Formula	System	Theory	Remark	Result
wurtzite aluminum nitride	complex formed by a substitutional Ti impurity at the Al site and a substitutional O impurity at the N site, charge 0, spin 1, about Cs symmetry, nucleus: N with 3 Al at 1.85 to 1.86 Å and 1 Ti at 2.14 Å, 2.14 Å from the atom with the most spin	r2SCAN on HSE06 geometries	in a test radical the isotropic part was over 25% off the all-electron value	isotropic hyperfine parameter A_iso of ¹⁴N -1.55 MHz; ¹⁴N anisotropic hyperfine constant b (A∥ = a + 2b) 0.38 MHz
wurtzite gallium nitride	substitutional Au impurity at the Ga site, charge 0, spin 1, about Cs symmetry, nucleus: N with 3 Ga at 1.88 to 1.93 Å and 1 Au at 2.12 Å, 2.12 Å from the atom with the most spin, mean of 2 alike	DD-PBE0 on HSE06 geometries	the ground state is unsure	isotropic hyperfine parameter A_iso of ¹⁴N 3.49 MHz; ¹⁴N anisotropic hyperfine constant b (A∥ = a + 2b) 3.19 MHz; ¹⁴N quadrupole coupling constant e²qQ/h 0.88 MHz; spin-up minus spin-down electron count in the atom's Voronoi cell 0.163 electrons